DFT results

DFT-LDA gives Al2As4BIn [Pm] a calculated electronic band gap of 0.51 eV.

GGA-PBE gives the bismuth ruthenium iron oxide Bi2RuFeO6 [R3] (+3% (0001) biaxial strain, out-of-plane dimension fixed) a calculated electronic band gap of 0.00 eV.